Calculated properties

La2SeSCl2 [Pmn21] by DFT (PBEsol) => cell volume per atom 23.6 A^3/atom
In3Al2NP4 [R3m] by r2SCAN meta-GGA => cell volume per atom 21.4 A^3/atom